NbHfS4 (P-3m1), [1-100] axis strained uniaxially by +0.8%; MS1; mean density of states in a window of roughly ±0.4 eV centred on E_F 0.344 states/eV per atom
HfNi3Si4 (Pm); MS2; theoretical bandgap energy 0.00 eV
In7NAs3P3 (R3m); hybrid DFT (HSE06); theoretical bandgap energy 0.00 eV
CaO2 (I4/mmm), at 4 GPa; SevenNet-0 (machine-learned potential); mean atomic volume 11.9 Å³ per atom
SnSrNa2Se4 (I-42m); GW (G₀W₀@HSE06); theoretical bandgap energy 3.51 eV
Sn2MgP2 (Cmc2_1); PET-MAD-S 1.6 (machine-learned potential); Hill-averaged shear modulus G_H 18.73 GPa; modulus of elasticity (Hill average) 46.86 GPa; ν (Hill average) 0.251; polycrystalline longitudinal sound velocity 3.625 km s⁻¹; v_t (polycrystal) 2.091 km s⁻¹; elastic-constant Debye temperature T_D 236.1 K
HfCaN2 (P4/nmm); PET-OMat-S (machine-learned potential); incompressibility 116 GPa
Y2CsH7 (Cmmm); hybrid DFT (HSE06); calculated density 3.126 g/cm3; average nearest-neighbor distance 2.260 Å; unit-cell parameter a 6.778 Å; b-axis length 11.48 Å; c-axis length 4.339 Å; average H-site bond length (first coordination sphere) 2.344 Å